Ti$_3$PtSi$_4$ (#6), uniaxially strained by -3% along [001] / DFT (r2SCAN) / mean atomic volume 14.6 Å³/atom